Compound & System & Theory & ZPVE [eV] \\
\hline
gaseous SiMe2(vinyl)⁺ & singlet, cation of: dimethyl(vinyl)silicon & ωB97X-D3(BJ) & 3.178 \\